First-principles data

[r²SCAN + one-dimensional multiphonon theory with HSE06 coupling] baddeleyite-type HfO2, P at the O position, on the O site with 3 Hf neighbours at a mean 2.08 Å, net spin 0 μB at charge +1 and 1 μB at charge 0 (remark: it has rearranged away from the named sites; a lower electronic state was found; one charge is never the lowest (negative U); the carrier changes its orbital on the way; from an extrapolated curve; near or past the s-wave limit, so it only shows fast capture; such values missed their lab check badly, and real capture can be far faster): direct multiphonon electron capture cross-section at room temperature, charge state +1 = 2.2e-13 cm²
[r²SCAN + one-dimensional multiphonon theory with HSE06 coupling] 4H-SiC [P63mc], interstitial B, net spin 0 μB at charge +1 and 1 μB at charge 0, in a metastable form at charge +1 (remark: one charge is never the lowest (negative U); other routes probably dominate; such values missed their lab check badly, and real capture can be far faster): direct multiphonon electron capture cross-section at room temperature, charge state +1 = 1.8e-16 cm², direct multiphonon hole capture cross-section at room temperature, charge state 0 = 5.7e-20 cm²
[HISS + one-dimensional multiphonon theory with HSE06 coupling] beta-Si3N4, N vacancy, on the N site with 3 Si neighbours at a mean 1.74 Å, net spin 1 μB at charge -2 and 0 μB at charge -3 (remark: a lower electronic state was found; the repulsion is overstated; such values missed their lab check badly, and real capture can be far faster): direct multiphonon electron capture cross-section at room temperature, charge state -2 = 2e-21 cm²
[DD-r²SCAN + one-dimensional multiphonon theory with HSE06 coupling] m-ZrO2, S at the O position, on the O site with 3 Zr neighbours at a mean 2.09 Å, net spin 1 μB at charge +1 and 0 μB at charge 0 (remark: it has rearranged away from the named sites; one charge is never the lowest (negative U); from an extrapolated curve; other routes probably dominate; depends on where the coupling is taken; such values missed their lab check badly, and real capture can be far faster): direct multiphonon electron capture cross-section at room temperature, charge state +1 = 1.9e-23 cm²
[r²SCAN + one-dimensional multiphonon theory with HSE06 coupling] alpha-quartz SiO2 [#154], N interstitial, net spin 1 μB at charge 0 and 0 μB at charge -1 (remark: depends on where the coupling is taken; such values missed their lab check badly, and real capture can be far faster): direct multiphonon electron capture cross-section at room temperature, charge state 0 = 1e-15 cm²
[HSE06 + one-dimensional multiphonon theory] hexagonal GaN, Sb at the N position, net spin 1 μB at charge +3 and 2 μB at charge +2 (remark: the spin is unsure; a lower electronic state was found; one vibration describes it poorly; from an extrapolated curve; other routes probably dominate; such values missed their lab check badly, and real capture can be far faster): direct multiphonon electron capture cross-section at room temperature, charge state +3 = 4.1e-17 cm², direct multiphonon electron capture cross-section at 150 K, charge state +3 = 1.3e-17 cm², direct multiphonon electron capture cross-section at 450 K, charge state +3 = 1.3e-16 cm², electron capture coefficient Cn at room temperature by direct multiphonon capture, initial charge state +3 = 1.1e-09 cm³/s, Ea of the electron capture cross section around 300 K, defect initially in charge state +3 = 0.07 eV
[r²SCAN + one-dimensional multiphonon theory with HSE06 coupling] beta-Ga2O3 [#12], oxygen divacancy (V_O–V_O), on the O site with 3 Ga neighbours at a mean 1.87 Å and the O site with 3 Ga neighbours at a mean 1.87 Å, net spin 1 μB at charge +1 and 0 μB at charge 0, in a metastable form at charge +1 (remark: one charge is never the lowest (negative U); other routes probably dominate; such values missed their lab check badly, and real capture can be far faster): direct multiphonon electron capture cross-section at room temperature, charge state +1 = 1.9e-14 cm²
[DD-r²SCAN + one-dimensional multiphonon theory with HSE06 coupling] hexagonal La2O3 [#164], Mn at the La position, net spin 4 μB at charge 0 and 5 μB at charge -1 (remark: the carrier changes its orbital on the way; one vibration describes it poorly; such values missed their lab check badly, and real capture can be far faster): direct multiphonon electron capture cross-section at room temperature, charge state 0 = 9.1e-18 cm²
[r²SCAN + one-dimensional multiphonon theory with HSE06 coupling] InGaZnO4 [P2/m], Hf on In's site next to a vacancy of O, with its cations ordered, on the In site with 6 O neighbours at a mean 2.19 Å and the O site with 1 Ga + 3 In neighbours at a mean 2.15 Å, net spin 0 μB at charge +3 and 1 μB at charge +2 (remark: one charge is never the lowest (negative U); the pair isn't bound at some charges; from an extrapolated curve; near or past the s-wave limit, so it only shows fast capture; such values missed their lab check badly, and real capture can be far faster): direct multiphonon electron capture cross-section at room temperature, charge state +3 = 4.7e-14 cm²
[r²SCAN + one-dimensional multiphonon theory with HSE06 coupling] diamond cubic Si [#227], Pt–Na defect pair (Pt_Si–Na_i), net spin 1 μB at charge 0 and 0 μB at charge -1 (remark: the spin is unsure; such values missed their lab check badly, and real capture can be far faster): direct multiphonon electron capture cross-section at room temperature, charge state 0 = 1.1e-15 cm²
[HSE06 + one-dimensional multiphonon theory] diamond (C), H interstitial, net spin 0 μB at charge +1 and 1 μB at charge 0 (remark: from an extrapolated curve; other routes probably dominate; such values missed their lab check badly, and real capture can be far faster): direct multiphonon electron capture cross-section at room temperature, charge state +1 = 7.6e-21 cm², direct multiphonon electron capture cross-section at 150 K, charge state +1 = 5.9e-21 cm², direct multiphonon electron capture cross-section at 450 K, charge state +1 = 2.9e-20 cm², electron capture coefficient Cn at room temperature by direct multiphonon capture, initial charge state +1 = 1.3e-13 cm³/s, Ea of the electron capture cross section around 300 K, defect initially in charge state +1 = 0.05 eV
[DD-r²SCAN + one-dimensional multiphonon theory with HSE06 coupling] α-Al2O3 [R-3c], Hf on Al's site, net spin 1 μB at charge 0 and 0 μB at charge -1 (remark: a lower electronic state was found; one vibration describes it poorly; such values missed their lab check badly, and real capture can be far faster): direct multiphonon electron capture cross-section at room temperature, charge state 0 = 1.2e-16 cm²
[HISS + one-dimensional multiphonon theory with HSE06 coupling] bixbyite In2O3 [Ia-3], Ni on In's site, on the In site with 6 O neighbours at a mean 2.18 Å, net spin 1 μB at charge 0 and 2 μB at charge -1 (remark: the host also self-traps holes; from an extrapolated curve; near or past the s-wave limit, so it only shows fast capture; such values missed their lab check badly, and real capture can be far faster): direct multiphonon hole capture cross-section at room temperature, charge state -1 = 2.5e-14 cm²
[HISS + one-dimensional multiphonon theory with HSE06 coupling] Si2N2O [#36], Si vacancy, net spin 0 μB at charge -2 and 1 μB at charge -3, in a metastable form at charge -3 (remark: a lower electronic state was found; the carrier changes its orbital on the way; one vibration describes it poorly; from an extrapolated curve; the repulsion is overstated; depends on where the coupling is taken; such values missed their lab check badly, and real capture can be far faster): direct multiphonon electron capture cross-section at room temperature, charge state -2 = 1.7e-23 cm²